Task: estimate the ωB97M-V//ωB97X-D3(BJ) result for gaseous GeMe3(tBu) (name: (tert-butyl)trimethylgermane).
Answer: E(cation, optimized) − E(cation, neutral geometry) -0.99 eV

Q: What does ωB97M-V//ωB97X-D3(BJ) give for gaseous Mo(NtBu)H2 (name: (tert-butylimido)dihydridomolybdenum)?
A: The E(cation, optimized) − E(cation, neutral geometry) is -1.48 eV and the change in anion energy upon geometry optimization from the neutral structure is -0.25 eV.

Task: estimate the ωB97M-V//ωB97X-D3(BJ) result for gaseous ZrCl4(OMe2) (name: tetrachloro(dimethyl ether)zirconium).
Answer: E(cation, optimized) − E(cation, neutral geometry) -1.16 eV and change in anion energy upon geometry optimization from the neutral structure -0.45 eV

Q: What does ωB97M-V//ωB97X-D3(BJ) give for gaseous BMeF2 (name: difluoro(methyl)borane) (remark: a structure keeps a stray imaginary mode)?
A: The E(cation, optimized) − E(cation, neutral geometry) is -1.23 eV.

Task: estimate the ωB97M-V//ωB97X-D3(BJ) result for gaseous GaHF2 (name: difluorohydridogallium).
Answer: energy change on relaxation and rearrangement of the cation after vertical ionization -3.29 eV

Task: estimate the ωB97M-V//ωB97X-D3(BJ) result for gaseous TaF4Cl (name: chlorotetrafluorotantalum).
Answer: E(cation, optimized) − E(cation, neutral geometry) -1.62 eV and change in anion energy upon geometry optimization from the neutral structure -0.57 eV

Q: What does ωB97M-V//ωB97X-D3(BJ) give for gaseous Fe(C4H6)(CO) (name: (butadiene)(carbonyl)iron) (remark: spin-contaminated)?
A: The E(cation, optimized) − E(cation, neutral geometry) is -0.59 eV and the change in anion energy upon geometry optimization from the neutral structure is -0.40 eV.

Q: What does ωB97M-V//ωB97X-D3(BJ) give for gaseous Fe(OAc)2 (name: bis(acetato)iron)?
A: The E(cation, optimized) − E(cation, neutral geometry) is -0.54 eV and the anion energy change on relaxation from the neutral geometry (with rearrangement) is -0.58 eV.

Task: estimate the ωB97M-V//ωB97X-D3(BJ) result for gaseous TaCl4(NHtBu) (name: (tert-butylamido)tetrachlorotantalum) (remark: the ion is at best metastable).
Answer: E(cation, optimized) − E(cation, neutral geometry) -1.22 eV

Task: estimate the ωB97M-V//ωB97X-D3(BJ) result for gaseous MgCl(NH2) (name: amidochloromagnesium).
Answer: E(cation, optimized) − E(cation, neutral geometry) -0.28 eV and change in anion energy upon geometry optimization from the neutral structure -0.38 eV

Q: What does ωB97M-V//ωB97X-D3(BJ) give for gaseous Mo(NtBu)(OH)2 (name: (tert-butylimido)dihydroxomolybdenum) (remark: a ground state's spin is unsure)?
A: The E(cation, optimized) − E(cation, neutral geometry) is -0.16 eV and the change in anion energy upon geometry optimization from the neutral structure is -0.64 eV.

Task: estimate the ωB97M-V//ωB97X-D3(BJ) result for gaseous AlH2(NMe2) (name: (dimethylamido)dihydridoaluminium).
Answer: E(cation, optimized) − E(cation, neutral geometry) -0.38 eV